{"compound": "clean Mo(110) surface", "system": "reaction Mo(NMe2)4 → C8H23MoN4* + H* (by C-H scission; Mo(NMe2)4 = tetrakis(dimethylamido)molybdenum) at a full inhibitor layer of acetic acid (bound by AcOH → C2H3O* + O* + ½ H2; 3.9 per nm²), 1.54 nm² cell, gas at 10 Pa", "method": "transition-state theory on rev-vdW-DF2//r2SCAN+rVV10", "remark": "not checked against measurements; an unconfirmed saddle; with estimated vibrations", "log10 γ (γ = reaction probability per collision) at 250 °C": -11.0}
{"compound": "Si(111), with one CH3 on each top Si atom", "system": "recoil ejection of Si from the surface, kick along the outward normal to the Si atom, which has 4 Si-Si bonds to the surface and lies 3.09 Å below the highest atom, 1.15 nm² cell at 0 K", "method": "r2SCAN molecular dynamics", "remark": "not checked against measurements", "estimated residual outward kinetic energy of Si after escape, for a recoil energy of 16.5 eV [eV]": 0.13}